Calculated properties

Within B3LYP-D4/C-PCM with no outer waters, [Hg(C3H4N2)(OH)(H2O)]⁺ in aqueous solution (T-shaped, singlet, ligand bound by 1 ring N, protonated at ring N; ligand, in any protonation state: pyrazole) is found to have a bond length from Hg to the ligand's ring N of 2.063 Å, a bond length from Hg to hydroxide of 1.995 Å and a bond length from Hg to water of 2.687 Å.